Simulation summary

When the (010) Ti5Ge4 surface in Pnma (top layer Ge, then Ti) is calculated with r²SCAN, the scalar surface stress ½ Tr f (positive if tensile) is 1.8 N/m.

When the (110) surface of Ba3MgO in Pm-3m (ending in half a plane of Ba over BaMgO) is calculated with r2SCAN+rVV10, the scalar surface stress ½ Tr f (positive if tensile) is 0.1 N/m.

When the (110) ZrNiGa2 surface in I4mm (top layer a half layer of Ni2Ga4, then Zr) is calculated with r²SCAN, the scalar surface stress ½ Tr f (positive if tensile) is 2.2 N/m.

We ran r²SCAN on the (112) ZrIn3 surface in I4/mmm (top layer ZrIn3, then ZrIn3) and found that its scalar surface stress ½ Tr f (positive if tensile) is 1.4 N/m.